Computed values

HSE12+SOC run on TaVW4 (P4/mmm), (110) surface, 4.4 Å film finished: near-Fermi-level density of states (DOS, window half-width ≈ 0.2 eV) = 0.745 states/eV per atom
HSE06 hybrid DFT run on orthorhombic intermetallic CaLaNiCu (Amm2), (010) facet, 7.9 Å thick layer finished: near-Fermi-level density of states (DOS, window half-width ≈ 0.2 eV) = 0.720 states/eV per atom
DFT (PBEsol) run on rhombohedral intermetallic SrNiCu₂ (R3m), (112̄0) facet, 8.2 Å thick layer finished: near-Fermi-level density of states (DOS, window half-width ≈ 0.2 eV) = 0.469 states/eV per atom
r2SCAN+D3(BJ)-ATM+SOC run on Y2Sb (I4/mmm), (100) surface, 8.7 Å film finished: near-Fermi-level density of states (DOS, window half-width ≈ 0.2 eV) = 1.336 states/eV per atom
r2SCAN+SOC run on cubic intermetallic Ir₃Rh (Pm3̄m), (111) facet, 13.2 Å thick layer (remark: doubtful) finished: near-Fermi-level density of states (DOS, window half-width ≈ 0.2 eV) = 1.076 states/eV per atom
r2SCAN meta-GGA run on Fe3SnGe, (10-11) film, about 8 Å thick (on the ordered crystal's own axes) finished: near-Fermi-level density of states (DOS, window half-width ≈ 0.2 eV) = 0.675 states/eV per atom, spin polarisation in the vicinity of the Fermi level = -29.34 %, largest on-site spin moment = 2.662 μ_B
r2SCAN meta-GGA run on monoclinic cobalt chromium phosphide (CoCrP₂) (P2₁/m), (001) facet, 17.3 Å thick layer finished: near-Fermi-level density of states (DOS, window half-width ≈ 0.2 eV) = 0.722 states/eV per atom
DFT (PBEsol) run on tetragonal francium potassium chromium oxide (FrK₂CrO₄) (I4̄2m), (100) facet, 9.6 Å thick layer (remark: doubtful: the cell isn't fully relaxed) finished: near-Fermi-level density of states (DOS, window half-width ≈ 0.2 eV) = 0.604 states/eV per atom, spin polarisation in the vicinity of the Fermi level = 99.75 %, largest on-site spin moment = 0.949 μ_B
r2SCAN meta-GGA run on monoclinic niobium selenide (Nb₂Se) (C2/m), (100) facet, 20.8 Å thick layer finished: near-Fermi-level density of states (DOS, window half-width ≈ 0.2 eV) = 0.530 states/eV per atom
HSE06 hybrid DFT run on monoclinic intermetallic NiAu₂ (C2/m), (001) facet, 13.4 Å thick layer finished: near-Fermi-level density of states (DOS, window half-width ≈ 0.2 eV) = 0.264 states/eV per atom, spin polarisation in the vicinity of the Fermi level = -5.67 %, largest on-site spin moment = 0.996 μ_B
r2SCAN meta-GGA run on titanium ruthenium germanide (TiRu₂Ge), slab cut parallel to the (110) plane, ~8 Å thick finished: near-Fermi-level density of states (DOS, window half-width ≈ 0.2 eV) = 0.468 states/eV per atom
HISS run on hexagonal intermetallic CoIn (P6/mmm), (101̄0) facet, 10.4 Å thick layer finished: near-Fermi-level density of states (DOS, window half-width ≈ 0.2 eV) = 0.237 states/eV per atom, largest on-site spin moment = 1.866 μ_B
DFT (PBEsol) run on tetragonal barium iridium silicide (BaIr₄Si₄) (I4/m), (001) facet, 8.2 Å thick layer finished: near-Fermi-level density of states (DOS, window half-width ≈ 0.2 eV) = 0.511 states/eV per atom
HSE06 hybrid DFT run on Zr2S (P-3m1), (11-20) surface, 10.6 Å film finished: near-Fermi-level density of states (DOS, window half-width ≈ 0.2 eV) = 0.471 states/eV per atom
HSE12s run on monoclinic intermetallic Co₂Cu₅ (C2/m), (100) facet, 8.2 Å thick layer finished: near-Fermi-level density of states (DOS, window half-width ≈ 0.2 eV) = 0.274 states/eV per atom, spin polarisation in the vicinity of the Fermi level = -9.06 %, largest on-site spin moment = 2.075 μ_B
HSE03 run on hcp gold, (112̄0) facet, 8.5 Å thick layer (remark: doubtful) finished: near-Fermi-level density of states (DOS, window half-width ≈ 0.2 eV) = 0.174 states/eV per atom
N12 run on cubic uranium trisilicide (Pm3̄m), (111) facet, 11.5 Å thick layer finished: near-Fermi-level density of states (DOS, window half-width ≈ 0.2 eV) = 1.141 states/eV per atom
HSE06 hybrid DFT run on intermetallic YScAgCu, slab cut parallel to the (110) plane, thickness ~10 Å, Lu replacing the outermost Y atoms finished: near-Fermi-level density of states (DOS, window half-width ≈ 0.2 eV) = 0.689 states/eV per atom
r2SCAN+SOC run on TiTaIr2 (P4/mmm), (110) surface, 4.1 Å film finished: near-Fermi-level density of states (DOS, window half-width ≈ 0.2 eV) = 1.016 states/eV per atom
DFT-LDA run on monoclinic intermetallic Au₅Cu₄Ga₂ (C2/m), (100) facet, 8.6 Å thick layer finished: near-Fermi-level density of states (DOS, window half-width ≈ 0.2 eV) = 0.304 states/eV per atom
r2SCAN+rVV10 run on trigonal intermetallic Hf₂Ni₃CuAl₂ (P3m1), (112̄0) facet, 8.2 Å thick layer finished: near-Fermi-level density of states (DOS, window half-width ≈ 0.2 eV) = 0.640 states/eV per atom
HSE06 hybrid DFT run on monoclinic intermetallic Ag₃Al₅ (Cm), (010) facet, 5.8 Å thick layer finished: near-Fermi-level density of states (DOS, window half-width ≈ 0.2 eV) = 0.280 states/eV per atom
DFT (PBEsol) run on hexagonal intermetallic CaMg₃Cu₃ (P6₃/m), (0001) facet, 10.6 Å thick layer finished: near-Fermi-level density of states (DOS, window half-width ≈ 0.2 eV) = 0.419 states/eV per atom
HISS run on La5In3 (I4/mcm), (101) surface, 5.5 Å film finished: near-Fermi-level density of states (DOS, window half-width ≈ 0.2 eV) = 0.723 states/eV per atom